Simulation summary

According to r2SCAN, a substitutional Ge impurity at the In site in monoclinic Sc₂InN₃ (P2/m) (1/4 substitution) has an a of 5.574 Å, a b lattice parameter of 3.197 Å, a lattice parameter c of 7.830 Å, an average distance from the dopant site to its 6 nearest neighbors of 2.205 Å and an atomic volume change ΔΩ/Ω0 of -1.552 %.
According to LDA, the (010) surface of Cd6SSe5 (Cmmm) (16.8 Å film) has a density of states N(E) averaged over approximately EF ± 0.2 eV of 0.360 states/eV per atom.